Computed values

Q: What does GGA-PBEsol give for Li2HgBr4 in I-4?
A: The energy difference ΔE with respect to the I-42m ordered configuration is 0.403 meV/atom.